DFT (r2SCAN) gives tetragonal Ga<sub>5</sub>IrCa in P4/mmm, no. 123 a total DOS at the Fermi energy calculated with SOC of 0.29 per eV per atom.